- Zr<sub>3</sub>BrCl<sub>7</sub> in P3m1: r²SCAN+rVV10 magnetic moment per atom 0.00 μB/atom
- CaAuSb in R3m: r²SCAN+rVV10 absorptive part of the interband relative permittivity at 3 eV 14, absorptive part of the interband relative permittivity at 5 eV 6.9
- PbCaRb2Cl6 in P21/c, no. 14: r²SCAN+rVV10 shifted to the HSE06 gap static refractive index n(0) 1.74, ion-clamped dielectric constant 3.04, n(589 nm) 1.78, long-wavelength birefringence 0.007, birefringence at a wavelength of 589 nm 0.008, Abbe number 30
- NiLaBaSe<sub>3</sub> in Cmcm: r²SCAN + SOC nickel orbital moment m<sub>orb</sub> for S ∥ a 0.036 Bohr magnetons, local orbital moment on Ni for spin quantisation along the c axis 0.046 Bohr magnetons